DFT results

Q: What does r2SCAN+rVV10 give for Hf2As4O13F2 [C2]?
A: The formation energy is -2.17 eV/atom.

Q: What does r2SCAN meta-GGA give for NiMgLi2H4 [#82]?
A: The formation energy is -0.31 eV/atom.

Task: estimate the DFT (PBEsol) result for VZrF6 [#225].
Answer: formation energy -3.26 eV/atom

Task: estimate the r2SCAN meta-GGA result for rock-salt titanium(IV) carbide.
Answer: formation energy -0.98 eV/atom
Experimentally, it has a formation enthalpy of -185 kJ/mol (NaCl type, 298 K).

Q: What does r2SCAN+U give for Mn4NaO8 [#1]?
A: The formation energy is -1.93 eV/atom.

Q: What does r2SCAN meta-GGA give for BiSm3N [#221]?
A: The formation energy is -1.07 eV/atom.

Task: estimate the r2SCAN meta-GGA result for Pt3LaSi2 [#191].
Answer: formation energy -0.94 eV/atom

Task: estimate the r2SCANh result for layered lithium chromite [#166].
Answer: formation energy -2.49 eV/atom